Relaxed structures from a DFT study of C on Si's site next to C on Si's site in SiC (F-43m)

They can include metastable forms and reference structures, such as a clean host or a free molecule. Learned potentials proposed many of the starting structures, and made any amorphous part.

A periodic cell (C130Si126, charge +2), relaxed in HSE06:
256
Lattice="-8.6976 8.6976 8.6976 8.6976 -8.6976 8.6976 8.6976 8.6976 -8.6976" pbc="T T T"
Si 8.701 6.569 -6.558
C 7.614 5.474 -5.468
C 7.613 9.775 -5.455
Si 8.701 4.367 -4.365
Si 6.526 6.535 -4.358
Si 6.515 10.878 -4.353
C 7.613 3.275 -3.276
C 5.442 5.444 -3.271
C 9.79 5.436 -3.265
C 7.609 7.618 -3.267
C 5.424 9.799 -3.266
Si 4.389 2.2 -2.189
Si 10.88 4.342 -2.176
Si 2.181 4.351 -2.181
Si 6.534 4.363 -2.183
Si 4.352 6.525 -2.18
Si 8.702 6.529 -2.178
Si 2.179 8.695 -2.174
Si 6.517 8.706 -2.177
Si 4.328 10.893 -2.17
C 3.328 1.13 -1.083
C 14.152 3.235 -1.08
C 1.092 3.256 -1.087
C 5.455 3.277 -1.091
C 9.785 3.263 -1.091
C 3.263 5.435 -1.09
C 7.617 5.444 -1.091
C 1.091 7.609 -1.083
C 5.435 7.613 -1.09
C 3.262 9.787 -1.087
Si 4.387 0.011 0.01
Si 13.027 0.003 0.002
Si 15.223 2.14 0.016
Si 2.193 2.174 -0.039
Si 6.535 2.179 -0.005
Si 10.867 2.179 0.001
Si 0.002 4.348 -0.001
Si 4.348 4.346 -0.01
Si 13.048 4.339 0.006
Si 8.701 4.353 -0.007
Si 2.178 6.522 0.002
Si 6.522 6.525 -0.008
Si -0.001 8.694 0.005
Si 4.352 8.698 0.001
Si 2.179 10.866 0.005
Si 6.514 10.878 0.004
C 1.093 0.917 0.916
C 3.328 -1.083 1.13
C 5.456 1.094 1.094
C 9.784 1.091 1.091
C 14.111 1.092 1.091
C 3.251 3.246 1.084
C 7.617 3.265 1.085
C 11.949 3.27 1.097
C 1.084 5.433 1.086
C 5.432 5.433 1.083
C 9.784 5.44 1.086
C 3.268 7.611 1.093
C 7.608 7.612 1.084
C 1.091 9.785 1.088
C 5.438 9.783 1.095
C 3.258 11.963 1.09
C 1.075 14.153 1.083
Si 15.223 0.017 2.14
Si -0.028 2.138 2.137
Si 4.389 -2.189 2.199
Si 2.193 -0.039 2.174
Si 6.535 -0.005 2.179
Si 10.867 0.001 2.179
Si 4.35 2.168 2.168
Si 8.694 2.177 2.176
Si 13.03 2.183 2.183
Si 2.17 4.342 2.161
Si 6.514 4.338 2.155
Si 10.863 4.363 2.183
Si -0.005 6.523 2.175
Si 4.349 6.515 2.174
Si 8.695 6.525 2.159
Si 2.179 8.696 2.18
Si 6.53 8.694 2.179
Si 0.006 10.888 2.156
Si 4.354 10.87 2.182
Si 2.177 13.048 2.177
C 14.152 -1.079 3.234
C 3.251 1.085 3.246
C 1.087 3.218 3.217
C 7.602 5.43 3.247
C -1.085 9.798 3.245
C 7.613 -3.276 3.275
C 1.092 -1.087 3.256
C 5.455 -1.09 3.277
C 9.785 -1.091 3.263
C 7.617 1.085 3.264
C 11.949 1.097 3.27
C 5.433 3.258 3.258
C 9.78 3.28 3.28
C 14.117 3.27 3.27
C -1.095 5.431 3.26
C 3.254 5.429 3.255
C 11.912 5.455 3.311
C 1.085 7.61 3.258
C 5.452 7.605 3.279
C 7.621 9.743 3.303
C 3.274 9.78 3.272
C 5.448 11.942 3.277
C 1.089 11.966 3.256
Si 10.88 -2.176 4.341
Si 0.002 -0.001 4.348
Si 4.348 -0.01 4.346
Si 13.048 0.007 4.339
Si 2.17 2.162 4.342
Si 6.514 2.156 4.338
Si -0.01 4.332 4.331
Si 4.33 4.336 4.335
Si 8.645 4.33 4.33
Si 2.166 6.519 4.341
Si 6.505 6.473 4.331
Si -0.001 8.703 4.34
Si -2.167 10.882 4.334
Si 2.178 10.871 4.349
Si 8.701 -4.364 4.366
Si 2.181 -2.18 4.351
Si 6.534 -2.183 4.363
Si 8.701 -0.006 4.353
Si 10.863 2.184 4.363
Si 13.026 4.366 4.366
Si -2.184 6.525 4.355
Si 10.802 6.56 4.392
Si 8.725 8.643 4.379
Si -4.373 8.708 4.372
Si 4.36 8.688 4.365
Si 6.538 10.851 4.369
Si 4.358 13.035 4.356
C 5.442 -3.271 5.444
C 9.79 -3.265 5.436
C 3.263 -1.089 5.435
C 7.617 -1.09 5.444
C 11.965 -1.087 5.428
C 1.084 1.086 5.433
C 5.432 1.083 5.433
C 9.784 1.086 5.44
C 7.602 3.248 5.43
C -1.095 3.26 5.431
C 3.254 3.255 5.428
C 1.084 5.42 5.419
C 5.42 5.428 5.428
C -1.087 7.61 5.429
C 3.255 7.606 5.432
C -3.253 9.79 5.427
C 1.085 9.787 5.43
C 3.278 11.942 5.44
C -5.427 11.962 5.431
C 7.614 -5.468 5.473
C 11.912 3.311 5.455
C -3.283 5.451 5.451
C -5.511 7.629 5.511
C 5.496 9.736 5.469
C 9.583 5.559 5.559
C 7.739 7.415 5.566
C 8.42 6.243 6.243
Si 6.526 -4.358 6.535
Si 4.352 -2.179 6.525
Si 8.702 -2.177 6.529
Si 2.178 0.003 6.522
Si 6.522 -0.007 6.525
Si -0.005 2.175 6.522
Si 4.349 2.175 6.515
Si 8.695 2.159 6.525
Si 2.166 4.342 6.519
Si 6.505 4.331 6.473
Si -2.184 4.355 6.525
Si -4.369 6.544 6.544
Si -0.002 6.515 6.515
Si 4.325 6.518 6.517
Si -2.167 8.7 6.518
Si 2.166 8.698 6.52
Si 4.367 10.848 6.532
Si 0.001 10.879 6.514
Si 8.701 -6.557 6.569
Si 10.802 4.392 6.56
Si 6.567 8.618 6.577
Si -6.539 8.81 6.601
C 7.739 5.567 7.415
C 3.268 -3.269 7.611
C 7.609 -3.266 7.618
C 1.091 -1.082 7.609
C 5.435 -1.09 7.613
C -1.096 1.094 7.609
C 3.268 1.093 7.61
C 7.608 1.085 7.612
C -3.284 3.282 7.613
C 1.085 3.258 7.609
C 5.452 3.279 7.605
C 9.781 3.252 7.612
C -1.087 5.43 7.61
C 3.255 5.432 7.606
C -5.511 5.512 7.629
C -3.256 7.614 7.613
C 1.084 7.606 7.605
C 5.409 7.604 7.604
C -1.083 9.788 7.605
C 3.256 9.783 7.61
C 7.696 9.652 7.74
C -7.599 8.152 8.152
Si 8.725 4.38 8.642
Si 6.567 6.578 8.617
Si 2.179 -2.174 8.694
Si 6.517 -2.176 8.706
Si -0.001 0.005 8.693
Si 4.352 0.002 8.698
Si 2.179 2.18 8.696
Si 6.53 2.179 8.693
Si -0.001 4.34 8.703
Si -4.373 4.372 8.708
Si 4.36 4.366 8.688
Si -2.167 6.518 8.699
Si 2.166 6.52 8.697
Si 0 8.697 8.696
C 8.535 8.674 8.673
Si -6.539 6.601 8.809
C 7.621 3.303 9.742
C 5.496 5.469 9.736
C 7.696 7.741 9.651
C 7.613 -5.455 9.775
C 5.424 -3.266 9.799
C 3.262 -1.086 9.786
C 7.602 -1.088 9.791
C 1.091 1.088 9.785
C 5.438 1.095 9.782
C -1.085 3.246 9.797
C 3.274 3.273 9.78
C -3.253 5.428 9.789
C 1.085 5.43 9.786
C -1.083 7.605 9.787
C 3.256 7.61 9.783
Si 4.367 6.533 10.848
Si 6.515 -4.353 10.878
Si 4.328 -2.17 10.893
Si 2.179 0.005 10.866
Si 6.514 0.004 10.878
Si 0.006 2.156 10.888
Si 4.354 2.182 10.87
Si -2.167 4.334 10.881
Si 2.178 4.349 10.87
Si 6.538 4.37 10.85
Si 0.001 6.514 10.879
C 1.083 -1.085 11.95
C 5.448 3.277 11.942
C 3.278 5.44 11.941
C 5.414 -1.084 11.98
C 3.258 1.091 11.963
C 1.089 3.256 11.966
C -5.427 5.431 11.961
Si 2.177 2.178 13.048
Si 4.358 4.357 13.035
C 1.075 1.083 14.152

A periodic cell (C130Si126, charge +1, net moment 1 μB), relaxed in HSE06:
256
Lattice="-8.6976 8.6976 8.6976 8.6976 -8.6976 8.6976 8.6976 8.6976 -8.6976" pbc="T T T"
C 7.752 7.746 -7.74
Si 8.713 6.566 -6.558
Si 6.562 8.716 -6.561
C 7.621 5.467 -5.465
C 5.468 7.62 -5.467
Si 8.702 4.361 -4.362
Si 6.531 6.532 -4.359
C 5.442 5.441 -3.271
C 9.791 5.432 -3.263
C 3.272 7.61 -3.273
C 7.61 7.615 -3.262
C 5.423 9.798 -3.261
Si 4.354 2.184 -2.177
Si 2.177 4.349 -2.177
Si 10.883 4.339 -2.176
Si 6.526 4.354 -2.181
Si 4.352 6.523 -2.18
Si 8.701 6.525 -2.177
Si 2.181 8.693 -2.178
Si 6.518 8.704 -2.176
Si 4.329 10.889 -2.171
C 3.274 1.105 -1.081
C 1.09 3.264 -1.086
C 5.439 3.266 -1.09
C 9.787 3.259 -1.09
C 3.262 5.436 -1.09
C 7.613 5.437 -1.09
C 1.092 7.609 -1.087
C 5.435 7.611 -1.09
C 3.261 9.784 -1.087
C 5.419 11.973 -1.084
C 3.205 14.178 -1.081
C 0.017 0.032 0.032
Si 4.35 0.004 0.004
Si 8.696 0 0
Si 13.048 0.003 0.003
Si 2.143 2.151 -0.006
Si 6.523 2.173 -0.006
Si 10.874 2.175 0
Si -0.001 4.349 0.003
Si 4.336 4.339 -0.006
Si 8.699 4.347 -0.007
Si 13.058 4.335 0.005
Si 2.177 6.522 0.002
Si 6.52 6.52 -0.007
Si 0.001 8.693 0.003
Si 4.353 8.696 0.001
Si 2.178 10.864 0.005
Si 6.516 10.876 0.002
Si 4.326 13.063 0.003
C 0.975 0.997 0.997
C 3.274 -1.081 1.105
C 5.438 1.088 1.088
C 9.786 1.09 1.09
C 14.133 1.09 1.09
C 3.238 3.243 1.086
C -1.091 3.265 1.093
C 7.612 3.259 1.082
C 11.957 3.264 1.094
C 1.085 5.437 1.088
C 5.428 5.429 1.082
C 9.785 5.434 1.083
C -1.093 7.61 1.092
C 3.269 7.61 1.094
C 7.609 7.608 1.082
C 1.091 9.783 1.09
C 5.44 9.781 1.093
C 3.26 11.958 1.09
C 1.081 14.137 1.082
Si 4.354 -2.177 2.183
Si 2.143 -0.006 2.151
Si 6.523 -0.005 2.173
Si 10.874 0 2.175
Si -0.017 2.155 2.155
Si 4.338 2.167 2.167
Si 8.693 2.174 2.174
Si 13.045 2.179 2.178
Si 2.166 4.343 2.17
Si 6.511 4.336 2.156
Si -2.182 4.351 2.181
Si 10.867 4.356 2.178
Si -0.003 6.524 2.177
Si 4.351 6.515 2.177
Si 8.697 6.521 2.158
Si 2.182 8.696 2.183
Si 6.532 8.692 2.178
Si 0.005 10.886 2.159
Si 4.356 10.869 2.182
Si 2.174 13.045 2.175
Si -2.154 13.067 2.154
C 3.238 1.086 3.242
C 1.082 3.245 3.245
C 7.603 5.426 3.244
C 9.782 7.609 3.247
C -1.087 9.796 3.25
C 1.09 -1.086 3.264
C 5.439 -1.09 3.266
C 9.787 -1.09 3.259
C -1.091 1.093 3.265
C 7.612 1.082 3.259
C 11.957 1.094 3.264
C 5.43 3.256 3.256
C 9.781 3.276 3.276
C 14.12 3.272 3.271
C -1.093 5.438 3.265
C 3.256 5.433 3.258
C 11.915 5.448 3.302
C 1.087 7.611 3.263
C 5.457 7.604 3.279
C 7.622 9.744 3.296
C 3.28 9.778 3.276
C 5.449 11.943 3.275
C 1.091 11.96 3.26
C 3.265 14.128 3.264
Si 2.177 -2.177 4.349
Si 10.882 -2.176 4.338
Si -0.001 0.003 4.349
Si 4.336 -0.006 4.338
Si 8.699 -0.007 4.347
Si 13.058 0.005 4.335
Si 2.166 2.17 4.343
Si 6.511 2.156 4.335
Si -0.006 4.342 4.342
Si 4.333 4.338 4.337
Si 8.65 4.332 4.331
Si 2.171 6.523 4.348
Si 6.515 6.476 4.336
Si -0.001 8.703 4.344
Si -2.174 10.879 4.34
Si 8.702 -4.362 4.361
Si 6.526 -2.18 4.354
Si -2.182 2.181 4.351
Si 10.867 2.179 4.356
Si 13.029 4.362 4.362
Si -2.183 6.526 4.355
Si 10.81 6.552 4.383
Si 8.726 8.644 4.376
Si 4.373 8.689 4.372
Si 2.182 10.868 4.352
Si 4.357 13.036 4.353
C 5.442 -3.271 5.441
C 9.791 -3.262 5.432
C 3.262 -1.09 5.436
C 7.613 -1.09 5.437
C 1.085 1.088 5.437
C 5.428 1.083 5.429
C 9.785 1.083 5.434
C 7.603 3.244 5.425
C -1.093 3.265 5.438
C 3.256 3.258 5.432
C 11.915 3.302 5.448
C -3.278 5.447 5.446
C 1.086 5.431 5.431
C 5.425 5.427 5.427
C -1.09 7.613 5.434
C 3.264 7.608 5.437
C -3.266 9.787 5.433
C 1.088 9.785 5.434
C 3.283 11.939 5.442
C -1.086 11.968 5.425
C 7.621 -5.465 5.466
C 5.512 9.735 5.475
C 9.593 5.551 5.551
C 7.742 7.413 5.556
C 8.447 6.258 6.258
Si 6.531 -4.359 6.531
Si 4.352 -2.18 6.523
Si 8.701 -2.177 6.524
Si 2.177 0.003 6.521
Si 6.52 -0.007 6.52
Si -0.003 2.177 6.523
Si 4.351 2.177 6.515
Si 8.697 2.158 6.521
Si 2.171 4.348 6.522
Si 6.515 4.337 6.476
Si -2.183 4.355 6.526
Si -4.37 6.535 6.534
Si -0.003 6.522 6.521
Si 4.343 6.523 6.523
Si -2.177 8.699 6.521
Si 2.174 8.698 6.524
Si 4.38 10.847 6.534
Si 0 10.875 6.516
Si 8.713 -6.558 6.566
Si 10.81 4.383 6.552
Si 6.609 8.626 6.594
Si -6.565 8.74 6.574
C 7.742 5.556 7.412
C 5.468 -5.466 7.619
C 3.272 -3.273 7.61
C 7.61 -3.262 7.615
C 1.092 -1.086 7.609
C 5.435 -1.089 7.611
C -1.093 1.092 7.61
C 3.269 1.094 7.61
C 7.609 1.083 7.608
C 9.782 3.247 7.609
C 1.087 3.263 7.611
C 5.457 3.279 7.603
C -1.09 5.434 7.613
C 3.264 5.438 7.608
C -3.268 7.612 7.612
C 1.087 7.61 7.61
C 5.432 7.608 7.608
C -1.088 9.786 7.606
C 3.266 9.781 7.612
C 7.752 -7.739 7.746
C -7.633 7.909 7.908
Si 8.726 4.377 8.643
Si 6.609 6.595 8.625
Si 6.562 -6.561 8.716
Si 2.181 -2.178 8.693
Si 6.518 -2.176 8.704
Si 0.001 0.003 8.693
Si 4.353 0.001 8.696
Si 2.182 2.184 8.695
Si 6.532 2.178 8.692
Si -0.001 4.344 8.702
Si 4.373 4.372 8.688
Si -2.177 6.522 8.698
Si 2.174 6.524 8.698
Si -6.565 6.574 8.74
C 7.622 3.297 9.744
C 5.512 5.475 9.735
C 5.423 -3.261 9.798
C 3.261 -1.086 9.784
C 1.091 1.09 9.783
C 5.44 1.094 9.78
C -1.087 3.25 9.795
C 3.28 3.277 9.778
C -3.266 5.433 9.787
C 1.088 5.434 9.784
C -1.088 7.606 9.785
C 3.266 7.612 9.781
Si 4.38 6.535 10.846
Si 4.329 -2.17 10.889
Si 2.178 0.005 10.864
Si 6.516 0.003 10.876
Si 0.005 2.16 10.885
Si 4.356 2.182 10.868
Si -2.174 4.34 10.878
Si 2.182 4.352 10.868
Si 0 6.517 10.875
C 5.449 3.276 11.942
C 3.283 5.442 11.939
C 5.419 -1.084 11.973
C 3.26 1.091 11.957
C 1.091 3.26 11.96
C -1.086 5.425 11.967
Si 2.174 2.175 13.045
Si 4.357 4.354 13.036
Si 4.326 0.004 13.062
Si -2.154 2.154 13.066
C 1.081 1.082 14.137
C 3.265 3.264 14.127
C 3.205 -1.08 14.178

A periodic cell (C130Si126), relaxed in HSE06:
256
Lattice="-8.6976 8.6976 8.6976 8.6976 -8.6976 8.6976 8.6976 8.6976 -8.6976" pbc="T T T"
Si 6.577 8.713 -6.578
C 5.472 7.617 -5.473
Si 6.533 6.529 -4.364
Si 4.366 8.7 -4.367
C 3.263 3.265 -3.264
C 11.966 3.256 -3.257
C 5.44 5.44 -3.271
C 9.786 5.436 -3.264
C 3.272 7.611 -3.273
C 7.612 7.611 -3.264
C 5.437 9.786 -3.264
C 3.256 11.964 -3.257
Si 8.697 2.178 -2.179
Si 13.058 2.167 -2.167
Si 2.174 4.348 -2.175
Si 6.509 4.338 -2.18
Si 10.875 4.346 -2.175
Si 4.352 6.523 -2.179
Si 8.694 6.518 -2.176
Si 2.178 8.697 -2.179
Si 6.524 8.698 -2.176
Si 4.347 10.874 -2.175
Si 2.167 13.056 -2.168
C 11.96 1.087 -1.084
C 5.406 3.233 -1.095
C 1.087 3.268 -1.088
C 9.784 3.262 -1.088
C 3.26 5.436 -1.09
C 7.601 5.426 -1.089
C 1.087 7.611 -1.088
C 5.437 7.61 -1.087
C 9.784 7.605 -1.088
C 3.264 9.783 -1.086
C 1.087 11.958 -1.088
C 3.236 14.155 -1.079
Si 2.122 2.105 -0.052
Si 13.05 0 -0.001
Si 6.511 2.167 -0.008
Si 10.872 2.178 0.004
Si -0.001 4.348 0
Si 4.329 4.327 -0.009
Si 8.694 4.346 0
Si 2.174 6.524 0
Si 6.517 6.516 0
Si 10.875 6.518 0
Si -0.005 8.697 0.004
Si 4.354 8.697 0.004
Si 2.175 10.871 0.001
Si 0.006 13.056 -0.007
C -0.93 16.437 0.929
C 0.964 0.966 0.95
C 11.961 -1.087 1.085
C 5.405 1.079 1.057
C 9.784 1.089 1.088
C 14.136 1.089 1.086
C 3.228 3.209 1.054
C -1.09 3.265 1.089
C 7.603 3.256 1.082
C 11.96 3.269 1.097
C 1.084 5.436 1.086
C 5.423 5.421 1.082
C 9.783 5.435 1.089
C -1.099 7.611 1.098
C 3.262 7.61 1.088
C 7.609 7.606 1.088
C 1.088 9.783 1.09
C 5.445 9.783 1.097
C -1.082 11.964 1.082
C 3.264 11.958 1.089
C 1.095 14.155 1.062
Si 2.135 -0.014 2.129
Si -0.014 2.136 2.13
Si 0.023 15.265 2.122
Si 8.697 -2.182 2.18
Si 6.508 -0.004 2.16
Si 10.873 0 2.173
Si 4.331 2.161 2.157
Si 8.694 2.177 2.174
Si 13.049 2.177 2.176
Si 2.165 4.327 2.155
Si 6.517 4.342 2.171
Si -2.178 4.35 2.177
Si 10.869 4.364 2.191
Si -0.004 6.523 2.178
Si 4.346 6.517 2.172
Si 8.697 6.522 2.177
Si -2.193 8.7 2.192
Si 2.178 8.697 2.179
Si 6.537 8.694 2.189
Si 0 10.874 2.172
Si 4.355 10.871 2.181
Si -2.165 13.059 2.164
Si 2.177 13.057 2.163
C 3.231 1.079 3.231
C 1.079 3.233 3.231
C 5.424 3.252 3.25
C 3.256 5.421 3.249
C -1.076 14.165 3.226
C 11.968 -3.258 3.256
C 1.089 -1.086 3.258
C 5.434 -1.092 3.259
C 9.784 -1.088 3.26
C -1.087 1.089 3.258
C 7.6 1.086 3.252
C 11.961 1.088 3.26
C -3.268 3.27 3.267
C 9.782 3.269 3.269
C -1.096 5.44 3.266
C 7.607 5.433 3.26
C -3.299 7.617 3.298
C 1.087 7.61 3.262
C 5.437 7.606 3.263
C 9.782 7.611 3.264
C -1.09 9.786 3.263
C 3.271 9.783 3.271
C -3.256 11.967 3.255
C 1.089 11.966 3.254
Si 2.175 -2.175 4.345
Si 10.876 -2.174 4.345
Si 0 0 4.345
Si 4.334 -0.004 4.334
Si 8.693 -0.001 4.343
Si -2.177 2.177 4.345
Si 2.167 2.167 4.337
Si 6.516 2.173 4.342
Si -0.006 4.338 4.335
Si 4.345 4.342 4.342
Si 2.174 6.516 4.342
Si 6.524 6.521 4.35
Si -0.001 8.698 4.349
Si -2.178 10.875 4.346
Si 2.177 10.875 4.348
Si -4.346 13.048 4.345
Si 0.002 13.061 4.332
Si 6.525 -2.181 4.351
Si 10.872 2.176 4.35
Si -4.359 4.361 4.358
Si 8.694 4.36 4.36
Si -2.189 6.529 4.359
Si -4.404 8.713 4.403
Si 4.363 8.694 4.363
C 5.448 -3.277 5.441
C 9.787 -3.262 5.436
C 3.262 -1.092 5.435
C 7.609 -1.088 5.434
C 1.083 1.087 5.435
C 5.426 1.086 5.426
C 9.783 1.086 5.433
C -1.098 3.269 5.435
C 3.257 3.256 5.428
C 7.608 3.261 5.433
C 1.086 5.426 5.426
C 5.435 5.433 5.432
C -3.298 5.468 5.447
C -1.089 7.611 5.437
C 3.262 7.606 5.435
C 7.609 7.607 5.435
C -3.265 9.787 5.437
C 1.087 9.786 5.434
C -1.088 11.967 5.425
C 9.776 5.457 5.46
C 5.466 9.777 5.466
C -5.594 7.739 5.593
Si 6.542 -4.371 6.532
Si 4.355 -2.182 6.523
Si 8.697 -2.174 6.523
Si 2.173 -0.001 6.522
Si 6.518 -0.001 6.518
Si -0.005 2.178 6.522
Si 4.349 2.177 6.519
Si 8.696 2.173 6.522
Si 2.174 4.346 6.52
Si -2.191 4.364 6.525
Si 6.534 4.36 6.52
Si -0.001 6.518 6.519
Si 4.352 6.522 6.522
Si -4.402 6.568 6.546
Si 8.718 6.59 6.543
Si -2.179 8.698 6.523
Si 2.175 8.696 6.523
Si -4.393 10.834 6.51
C -6.568 8.728 6.567
Si 6.568 8.684 6.562
C -5.573 9.664 7.488
C 5.466 -5.465 7.618
C 3.271 -3.271 7.611
C 7.611 -3.262 7.613
C 5.435 -1.088 7.61
C -1.089 1.089 7.611
C 3.263 1.089 7.609
C 7.607 1.086 7.609
C -3.27 3.269 7.613
C 1.087 3.262 7.61
C 5.443 3.269 7.608
C -1.089 5.435 7.611
C 3.263 5.435 7.609
C 7.635 5.457 7.602
C -3.265 7.611 7.612
C 1.087 7.605 7.61
C 5.438 7.611 7.608
C -7.611 7.824 7.61
C -1.089 9.785 7.607
C 7.747 -7.731 7.732
Si 6.567 -6.562 8.711
Si 4.362 -4.36 8.703
Si 6.519 -2.174 8.701
Si 0 -0.001 8.698
Si 4.348 0 8.698
Si -2.175 2.177 8.701
Si 2.178 2.178 8.698
Si 6.524 2.176 8.697
Si -0.001 4.346 8.7
Si -4.361 4.36 8.7
Si 4.365 4.364 8.695
Si -2.178 6.522 8.698
Si 2.175 6.518 8.701
Si -6.544 6.59 8.677
Si 6.575 6.568 8.674
C -8.654 8.728 8.653
Si -4.394 8.684 8.658
Si -0.001 8.696 8.697
C 5.431 -3.258 9.793
C 3.259 -1.087 9.786
C 1.09 1.087 9.785
C 5.434 1.088 9.787
C -1.083 3.256 9.792
C 3.272 3.269 9.785
C -3.261 5.433 9.788
C 1.088 5.426 9.794
C 5.471 5.468 9.773
C -5.436 7.607 9.785
C -1.089 7.606 9.786
Si 4.338 -2.168 10.886
Si 2.174 0 10.875
Si 0.007 2.167 10.883
Si 4.351 2.177 10.875
Si -2.172 4.342 10.878
Si 2.18 4.338 10.886
Si -4.35 6.521 10.87
Si 4.363 6.529 10.862
C 3.249 -3.23 11.994
C -1.058 1.079 11.989
C 3.26 1.089 11.962
C 1.094 3.233 11.989
C -3.25 3.252 11.97
C -5.433 5.433 11.96
C -1.083 5.421 11.972
Si -4.343 4.342 13.049
Si 2.151 -2.13 13.098
Si 0.039 -0.014 13.091
Si 2.187 2.136 13.09
Si -2.157 2.161 13.063
Si 0.008 4.327 13.066
C -1.055 3.209 14.166
C 1.209 0.966 14.27
Si 0.052 2.105 15.273
